compound, space group, system, functional, remark, result, experimental value
ordered Ge0.125Si0.875, "P1, no. 1", "neutral missing Si atom (site 1 of 14), 32-atom supercell, Si-rich conditions", PET-OMat-S (machine-learned potential), -, ΔEf 3.39 eV, -
AgInTe2, "P3m1, no. 156", -, DFT-PBEsol, -, formation energy from the elements -0.16 eV/atom, AgInTe2 (I-42d): formation enthalpy -123 kJ/mol
HgSe2Tl2, "Pbam, no. 55", -, PET-MAD-S 1.6 (machine-learned potential), -, atomic volume 31.4 Å³ per atom, -
Co4IrRu2, "R3m, no. 160", "(11-20) surface plane, 5.2 Å thick layer", DFT-PBEsol, -, nearest-neighbor distance averaged over all atoms 2.377 Å; geometric slab thickness excluding atomic radii 3.797 Å; minimum distance between any two atoms 2.307 Å, -
O6Sc2SrTi, "Pmn2_1, no. 31", -, HSEsol, -, computed maximum gap around the Fermi energy 4.888 eV; computed energy of the lowest unoccupied state relative to the highest occupied state 4.888 eV, -
ordered In0.375Ga0.625Se0.75S0.25, "P3m1, no. 156", "neutral Li interstitial, 48 atoms per supercell, pure elements as reference", HSE06+D3(BJ), doubtful: it includes the strain energy of another functional's geometry, ΔEf -0.41 eV, -
Ge5Si2Sn5, "Pm, no. 6", "substitutional In on the Ge site (next to 1 Ge and 3 Sn), substituted fraction x = 1/10", revTPSS, doubtful: it includes the strain energy of another functional's geometry, ΔE_sub 0.66 eV, -
KCN, Cc, "(010) surface, 6.5 Å film", DFT-PBEsol, -, valence band maximum below the vacuum level 5.85 eV, -